Simulation summary

4H-ZnS, started as P63mc (form 2)
functional: PBEsol
density: 4.204 g/cm³
mean distance to the nearest neighbour: 2.320 Å
lattice constant a: 3.787 Å
lattice constant c: 12.40 Å
shortest distance from Zn to another atom: 2.319 Å
experiment: a = 3.814, c = 12.46 Å (4H); ZnS (phase not stated): density = 4.1 g/cm³

Pt₂CoNiSi₄ in Pm, no. 6
functional: PBEsol
density: 9.727 g/cm³
mean distance to the nearest neighbour: 2.315 Å
lattice constant a: 5.264 Å
lattice constant b: 3.454 Å
lattice constant c: 5.823 Å
β of the conventional cell: 90.52 °